{"formula": "SnZn2Se4", "sg": "I-42m, no. 121", "case": "Sb-on-Sn substitution (Sb_Sn), 1/5 substitution", "xc": "vdW-DF2", "remark": "doubtful: it includes the strain energy of another functional's geometry", "energy of substitution [eV]": 1.03}
{"formula": "Sr2CaPd4Sb3", "sg": "C222", "case": "In substituting for Pd (site 2 of 3), 1 in 12", "xc": "PBEsol", "density of states N(E) averaged over approximately E_F ± 0.4 eV [states/eV per atom]": 0.415}
{"formula": "MnPt12In3", "sg": "P4/mmm", "case": "neutral In vacancy (site 1 of 2), 32-atom cell, from the pure elements", "xc": "r2SCAN", "remark": "doubtful: it includes the strain energy of another functional's geometry", "E_f [eV]": 2.57}
{"formula": "TaHf2S2Se4", "sg": "P3m1, no. 156", "case": "neutral vacant S site (Va_S) (next to 3 Ta), supercell of 36 atoms", "xc": "r2SCAN+rVV10+SOC", "density of states N(E) averaged over approximately E_F ± 0.4 eV [states/eV per atom]": 0.216}